Simulation summary

According to DFT-r2SCAN, Cu₁₂AgNiGe₂ (Imm2, No. 44) (-3.6% biaxial strain in the (001) plane) has a longest Cu–neighbour distance in the first coordination sphere of 2.744 Å and a strain component in the direction normal to (001) of 4.282 %.
According to GW (G₀W₀@r2SCAN), La2PbI2 (R-3m) (+0.5% biaxial strain in the (001) plane) has a calculated Eg of 0.64 eV.
At the DFT-r2SCAN level, AuTiB (P3̄m1, No. 164) shows a unit-cell parameter a of 3.039 Å, a c-axis length of 9.807 Å, a density of 10.83 g/cm3 and a mean distance to the closest neighbouring atom of 2.286 Å.
According to DFT-HSE06, CuCaO₂ (Cmmm, No. 65) has a cell volume per atom of 11.8 Å³/atom.